DFT results

We ran r²SCAN on Y6C2NSe3 [C2/m] (remark: metallic, and in good metals electrons carry most of the heat) and found that its bulk over shear modulus is 1.46, its longitudinal sound speed is 6.03 km/s, its transverse sound speed is 3.61 km/s, its mean sound speed is 3.99 km/s, its Debye temperature is 440 K and its minimum lattice thermal conductivity is 1.0 W/(m K).
When Al2Si2O7 [C2/c] is calculated with r²SCAN, the bulk over shear modulus is 1.66, the longitudinal sound speed is 9.09 km/s, the transverse sound speed is 5.26 km/s, the mean sound speed is 5.83 km/s, the Debye temperature is 793 K and the minimum lattice thermal conductivity is 2.3 W/(m K).